Simulation summary

According to r2SCAN, CsPo [Pbam] has a lattice constant a of 6.259 Å, a lattice constant b of 11.81 Å, a lattice constant c of 5.255 Å, a density of 5.846 g/cm³, a mean distance to the nearest neighbour of 3.430 Å and a shortest distance from Cs to another atom of 3.850 Å.
At the r2SCAN level, Ti4CoHg [P4/mmm] shows a formation energy of -0.2 eV/atom.
At the HSE06 level, InMoIr2 [P4/mmm] shows a volume of 16 Å³/atom.
According to r2SCAN, Ir2NbGe2 [I4/mmm] has a calculated band gap of 0.0 eV.
At the PBEsol0 level, C16H4Cl4N4 [P-1] shows a calculated smallest direct gap of 2.989 eV.
At the r2SCAN level, TaNb2VN4 [Pmm2] (+1% biaxial strain in the (001) plane) shows an energy relative to the unstrained cell of 4.711 meV/atom and a mean in-plane stress, positive in tension of 7.283 GPa.
According to r2SCAN, TaAu3 [Pmmn] has a formation energy of 0.0 eV/atom.
At the r2SCAN level, Cu2CdSnSe4 [Pmm2] shows a longest distance from Se to its first shell of neighbours of 2.714 Å.